First-principles data

compound	system	theory	remark	log10 of the reaction rate per free site (s⁻¹) from the gas at 1 Torr and 150 °C	log10 of the reaction rate per free site (s⁻¹) from the gas at 1 Torr and 250 °C	log10 of the reaction rate per free site (s⁻¹) from the gas at 1 Torr and 350 °C	log10 of the kinetic constant in s⁻¹ for the adsorbed molecule passing over the barrier at 150 °C	log10 of the kinetic constant in s⁻¹ for the adsorbed molecule passing over the barrier at 250 °C	log10 of the kinetic constant in s⁻¹ for the adsorbed molecule passing over the barrier at 350 °C
α-cristobalite SiO2(101) with 4.9 F per nm²	ligand transfer F* + BF2Cl → Cl* + BF3, which hands Cl to a top Si atom (originally bonded to 3 O and 1 F), 1.63 nm² cell	transition-state theory on ωB97M-V//r2SCAN+rVV10	r2SCAN+rVV10 missed its lab check on barriers	-12.0	-9.6	-7.9	-4.4	-1.4	0.6